* Nb5Ga13 (Cmmm), electrons: HSE06+SOC thermoelectric power at 300 K and a carrier density of 1e+21 cm⁻³ 9 μV K⁻¹
* Ga2TeS2 (I41md), CB electrons: HSE06+SOC thermoelectric power at 300 K and a carrier density of 1e+18 cm⁻³ -505 μV K⁻¹, thermoelectric power at 300 K and a carrier density of 1e+19 cm⁻³ -310 μV K⁻¹, thermoelectric power at 300 K and a carrier density of 1e+20 cm⁻³ -140 μV K⁻¹, thermoelectric power at 300 K and a carrier density of 1e+21 cm⁻³ -47 μV K⁻¹
* Sb2OTe2 (C2/m), hole carriers: r2SCAN+SOC (remark: The undoped crystal's own electrons and holes change the coefficient by 10 μV/K or more up to 10¹⁹ per cm³ at 300 K, up to 10²⁰ at 600 K and up to 10²⁰ at 900 K, and the second set's often at heavier doping and lower temperature too. Those values, of which some even have their sign reversed, hang on the gap, and on giving electrons and holes the same relaxation time. r2SCAN usually makes a gap too narrow. HSE06 gives these bands a gap of 0.35 eV) thermoelectric power at 300 K and a carrier density of 1e+18 cm⁻³ -2 μV K⁻¹
* hafnium pentatelluride (HfTe5) (Cmcm), hole carriers: r2SCAN+SOC (remark: The undoped crystal's own electrons and holes change the coefficient by 10 μV/K or more up to 10¹⁹ per cm³ at 300 K, up to 10²⁰ at 600 K and up to 10²⁰ at 900 K, and the second set's often at heavier doping and lower temperature too. Those values, of which some even have their sign reversed, hang on the overlap, and on giving electrons and holes the same relaxation time. r2SCAN can close a real gap. HSE06 gives these bands a gap of 0.06 eV) thermoelectric power at 300 K and a carrier density of 1e+20 cm⁻³ 73 μV K⁻¹
* rubidium disilicate (Rb2Si2O5) (C2/c), hole carriers: r2SCAN+SOC (remark: The holes are so heavy that they may hop rather than move in bands, which the calculation assumes) thermoelectric power at 300 K and a carrier density of 1e+21 cm⁻³ 128 μV K⁻¹
* Ba3SbBO3 (P63/mmc), CB electrons: HSE06+SOC thermoelectric power at 300 K and a carrier density of 1e+21 cm⁻³ -103 μV K⁻¹
* Lu2ZnO4 (C2/m), hole carriers: HSE06+SOC thermoelectric power at 300 K and a carrier density of 1e+18 cm⁻³ 573 μV K⁻¹, thermoelectric power at 300 K and a carrier density of 1e+19 cm⁻³ 376 μV K⁻¹, thermoelectric power at 300 K and a carrier density of 1e+20 cm⁻³ 193 μV K⁻¹, thermoelectric power at 300 K and a carrier density of 1e+21 cm⁻³ 72 μV K⁻¹
* BiIn3S6 (P21/m), CB electrons: HSE06+SOC thermoelectric power at 300 K and a carrier density of 1e+21 cm⁻³ -18 μV K⁻¹
* YNb3S6 (P63/mcm), CB electrons: r2SCAN+SOC (remark: The undoped crystal's own electrons and holes change the coefficient by 10 μV/K or more up to 10¹⁸ per cm³ at 600 K and up to 10¹⁹ at 900 K, and the second set's often at heavier doping and lower temperature too. Those values hang on the gap, and on giving electrons and holes the same relaxation time. r2SCAN usually makes a gap too narrow. HSE06 gives these bands a gap of 0.85 eV) thermoelectric power at 300 K and a carrier density of 1e+21 cm⁻³ -37 μV K⁻¹
* Bi2Te2Se (P21/m), holes: HSE06+SOC thermoelectric power at 300 K and a carrier density of 1e+18 cm⁻³ 1 μV K⁻¹
* Sn5Se7 (C2/m), electrons: r2SCAN+SOC (remark: The undoped crystal's own electrons and holes change the coefficient by 10 μV/K or more up to 10²¹ per cm³ at 300 K, up to 10²¹ at 600 K and up to 10²¹ at 900 K, and the second set's often at heavier doping and lower temperature too. Those values, of which some even have their sign reversed, hang on the overlap, and on giving electrons and holes the same relaxation time. r2SCAN can close a real gap. HSE06 gives these bands no gap) thermoelectric power at 300 K and a carrier density of 1e+19 cm⁻³ -6 μV K⁻¹
* La3MgAlS7 (P63), CB electrons: HSE06+SOC thermoelectric power at 300 K and a carrier density of 1e+21 cm⁻³ -8 μV K⁻¹